Calculated properties

Crystal	Case	Method	Remark	Result
pristine (010) facet of Pnma NiSi (smallest lattice constant b)	surface Ni atom (bonded to H and 4 Si; 0.1 Å above the adsorbate-free surface's top heavy atom) beside reacted SiH2I2 (split into SiH2 (on Ni and Si), I (on Ni) and I (on Si)), coverage 0.89 per nm²	r2SCAN ΔSCF on r2SCAN+rVV10 geometries	its lab check passed, but had no case like this; the thin slab distorts; the surface is metastable, as it has a lower form; its calibration, in a metal, may not carry over; other products may be lower	Ni 2p3/2 core-level binding energy relative to EF (calibrated against one experimental peak) 852.99 eV
pristine NiAl (110) facet	surface Ni atom (bonded to 6 Al and 3 Ni, and to S of the adsorbate; 0.2 Å below the adsorbate-free surface's top heavy atom) beside reacted SOCl2 (split into OS (on Al and Ni) and 2 × Cl (on Al and Ni)), coverage 1.08 per nm²	PBEsol ΔSCF on r2SCAN+rVV10 geometries	its lab check passed, but had no case like this; other products may be lower	Ni 2p3/2 core-level binding energy relative to EF (calibrated against one experimental peak) 852.92 eV; ΔBE(Ni 2p3/2) vs. the substrate peak 0.05 eV